First-principles data

Q: What does r2SCAN give for RhO2 on GaAs(001)?
A: The interface energy E_int is -1.96 J m-2.

Q: What does r2SCAN give for the VPt₃/AlN(000-1) metal-semiconductor junction?
A: The interface energy E_int is 1.89 J m-2.

Task: estimate the r²SCAN+rVV10 result for the P(010)/IrSb₃(110) interface.
Answer: shortest nearest-neighbor distance across the interface 2.28 Å

Task: estimate the r²SCAN with HSE06 band edges result for a-Al₂O₃ with a largely disordered Au₃Ca metal gate, interfacial oxygen 2 nm⁻² (remark: a learned potential made the glass; doubtful).
Answer: p-SBH 3.958 eV